Simulation summary

Compound & Space group & System & Functional & Remark & Result \\
\hline
RhAl(001)/PbZr0.5Ti0.5O3(001)/RhAl(001) capacitor (P4mm film, Rh-terminated electrodes) under short-circuit boundary conditions & - & 17 cation planes thick, ending in (Zr,Ti)O2, ordered alloy, CsCl-type RhAl strained to fit the film, abrupt single-domain model, planes counted from the interface that the polarization points away from & r2SCAN+rVV10 & not checked against measurements; the electrode is strained by up to 5.2% & layer-resolved out-of-plane cation–anion polar shift (cation layer 13) 0.31 Å; layer-resolved out-of-plane cation–anion polar shift (cation layer 14) 0.41 Å; layer-resolved out-of-plane cation–anion polar shift (cation layer 15) 0.31 Å; layer-resolved out-of-plane cation–anion polar shift (cation layer 16) 0.38 Å; layer-resolved out-of-plane cation–anion polar shift (cation layer 17) 0.31 Å \\
m-ZrO2 & - & tantalum-for-zirconium substitution, total magnetization (μB): 0 for q = +1, 1 for q = 0 & DFT (r2SCAN) & such values missed their lab check & reorganisation energy λ for q = +1, starting at the q = 0 equilibrium geometry 0.67 eV; Huang–Rhys factor S for relaxation in charge state +1 from the geometry of charge state 0 11; effective vibrational energy ħΩ of the charge +1 state along the +1/0 configuration coordinate 50 meV; effective vibrational energy ħΩ of the charge 0 state along the +1/0 configuration coordinate 43 meV \\
short-circuited V/PbZr0.5Ti0.5O3/V heterostructure (tetragonal P4mm film, all layers (001)-oriented) & - & 16 cation planes thick, ending in (Zr,Ti)O2 below and PbO above, ordered alloy, bcc V strained to fit the film, single domain, at the bottom electrode & LDA on r2SCAN+rVV10 geometries & the same calculation in r2SCAN+rVV10 missed its lab check; the electrode is strained by up to 5.3%; a band edge is near the Fermi level in r2SCAN+rVV10, so carriers may spill into the film; an interface reacted; carriers spilled into the film in r2SCAN+rVV10, so barriers and fields reflect a pinned band edge, not the interface; includes any change in the interface's bonding & n-type SBH difference between polarization states (away from minus toward the electrode) 0.36 eV \\
bare silicon (001) surface with a 2×1 reconstruction & - & band of the rock of CH3 bonded to Ge (mixed with the scissor of GeH2 bonded to C and Si; the lower in wavenumber of 2 such; one mode per cell) at the reacting site after the step GeH3CH3(g) → GeH2CH3* + H* (at the two atoms of one dimer (bare Si and bare Si)), 2.4 nm² supercell & r2SCAN+rVV10 & the product may have lower forms & weight of the assigned motion in the band 68 % \\
fragmentation of adsorbed CH3C(CH2)NCHCHNC(CH3)CH3 into CH3C(CH3)NCHCHN and CH3CCH2 adspecies on Al-terminated NiAl(100) & - & - & harmonic transition-state theory on RPBE//rev-vdW-DF2 & the barrier may be too low, as DFT didn't follow the whole path & log10 of the forward rate constant in s⁻¹ at 200 °C 6.8; log10 of the forward rate constant in s⁻¹ at 300 °C 8.0; log10 of the forward rate constant in s⁻¹ at 400 °C 8.9; base-10 logarithm of the per-site reverse rate constant in s⁻¹ at 300 °C and unit coverages 4.1 \\
wurtzite BeO & P63mc & Cd on Be's site & G0W0 from r2SCAN + r2SCAN relaxation energies & a charge may not be stable; the host's gap may be too narrow; not converged with the cell's size; not checked against measurements & charge-state transition level (−/0) referenced to the VBM 9.00 eV; charge-state transition level (2−/−) referenced to the VBM 9.06 eV \\
CH3CH2OH* → CH3CHOH* + H* on Ru(0001) already carrying 2.9 × 10¹⁴ CH2CHCH2/cm² & - & 1.02 nm² surface supercell & rev-vdW-DF2 & this method missed its lab check on clean surfaces' barriers & forward barrier Ea,fwd, referenced to the adsorbed reactant 0.85 eV; activation energy of the reverse reaction from the separately adsorbed products 1.06 eV \\
CaTiO3 in the perovskite structure with 1 La and 1 Sc substituting for Ca and Ti, respectively, per 8 f.u. & - & one SQS supercell relaxed to zero stress, P1 symmetry & r2SCAN+rVV10 & not checked against measurements & ⟨Ca–X⟩ bond length 2.472 Å; minimum bond length around Ca 2.274 Å; effective coordination number (ECoN) of Ca 7.5; largest deviation of Ca from its ideal lattice site 0.26 Å; ⟨La–X⟩ bond length 2.528 Å; minimum bond length around La 2.387 Å \\